Calculations on interstitial Ga near the interface of amorphous HfO2 on amorphous In3GaZn2O8 (3.5 Å into the amorphous HfO2 from interface 1, bonded to 5 O at charge +3, bonded to 1 Hf + 3 O at charge +1) with TASK (remark: one site in one model; shallow levels aren't counted) yield a lowest-formation-energy charge state across the whole amorphous In₃GaZn₂O₈ band gap of 3 e.